Crystal, Space group, Functional, Mixing enthalpy with respect to C2/c HfMo2O8 and C2/c ZrMo2O8 [meV/atom]
monoclinic Mo4ZrHfO16, "C2, no. 5", HSE06, 0.193